DFT results

Formula & System & Method & Remark & Result \\
\hline
gaseous CClBr3⁻ & doublet, anion of: tribromochloromethane & ωB97X-D3(BJ) & - & R_C–Cl 1.745 angstrom; shortest distance from the central carbon atom to a ligand bromine atom 1.918 angstrom; max. central atom-ligand distance d(C-Br) 2.633 angstrom; θ_min(Br–C–Br) 108 deg; θ_max(Br–C–Br) 111 deg; θ_min(Br–C–Cl) 107 deg \\
the Σ83 (119)[1-10] symmetric tilt grain boundary in rock-salt HfN & - & DFT (r2SCAN) & may depend on the cell's size & minimum Hf-Hf distance 2.99 angstrom; minimum Hf–N separation 2.06 angstrom; minimum N-N distance 3.02 angstrom \\
otherwise clean GaAs(110) surface & reaction AsH2* → AsH* + H* (decomposition of an adsorbed fragment; the group's H moves to a surface As atom that is three or more bonds from its site, and its As atom bonds to a surface As atom that is three or more bonds from its site) at two bonded surface atoms (Ga-AsH2 and As-H), periodic surface cell, 1.35 nm² & rev-vdW-DF2//r2SCAN+rVV10 & not checked against measurements & reaction energy ΔE 1.35 eV; reaction energy into the product at the optimal site identified 0.82 eV \\
reaction SiH3SiH2SiH2* → SiH2SiH2* + SiH3* on Si/Ti-terminated C54-TiSi2(131) (axes a < b < c) & - & rev-vdW-DF2 & this method missed its lab check; a bond is so stretched that an adsorbate may be little more than its pieces; the path may not begin at the reactant's pose & barrier height from the adsorbed reactant to the transition state 0.52 eV \\